Simulation summary

| compound | symmetry | system | functional | remark | specific surface energy [J m-2] | observed |
|---|---|---|---|---|---|---|
| Al | R-3m | (10-10)-oriented surface, t_film = 10.7 Å | HSE06 | doubtful: it includes the strain energy of another functional's geometry | 0.99 | Al (Fm-3m): mean surface energy 0.98 J/m² (crystal-vapor) |
| RuNbO₄ | I4₁md | (110)-oriented surface, t_film = 4.8 Å | PBEsol | - | 1.31 | - |